Computed values

When the etch step *HfF4 + *O + HF(g) + H2O(g) → *HfF4-F + *O-H + H2O(g) (HF splitting its H-F bond over HfF4 and O, with H2O as the proton's relay) on HfO₂(-111) (monoclinic, fluorinated surface, 18.3 F/nm²) (Hf site with initial d(Hf–O) = 1.96, 1.98, 2.22 Å and d(Hf–F) = 2.01, 2.05, 2.14, 2.34 Å, 1.31 nm² supercell) is calculated with r²SCAN+rVV10 (remark: other bonds change too; the surface is metastable, as it has a lower form), the Hf-F distance of the newly formed bond in the product is 1.95 Å and the O-H distance of the newly formed bond in the product is 1.00 Å.